First-principles data

## In2PAs [I-42d]
r2SCAN+D4 results
calculated bandgap: 0.6 eV